Simulation summary

[r²SCAN] N1 Ti1 Zr3 [Pm-3m, cubic]: E_form = -0.80 eV atom⁻¹